Computed values

With r²SCAN, we obtain for the (001) surface of Li2(OH)Cl (Pnma) a surface energy of 0.33 J/m².